Formula, Case, Method, Remark, "Franck–Condon (vertical) transition level from charge 0 to +1, above Ev of a-InGaZn₄O₇ [eV]", Ionic relaxation energy in charge state +1 after a vertical transition from charge state 0 [eV], "1D configuration coordinate offset ΔQ, charge states +1/0 [amu^½ Å]"
N_O defect near the interface between amorphous Al₂O₃ and the amorphous InGaZn₄O₇ beneath it, "2.3 Å from interface 1 in a-Al₂O₃, coordinated by 4 Al", HSE06, one site in one model; a metastable level; this method missed its lab check; includes rebonding, -0.08, 1.81, 11.2